First-principles data

According to DFT-r2SCAN, YFe4Al in F-43m has an electronic density of states at the Fermi level N(E_F) of 1.06 per eV per atom.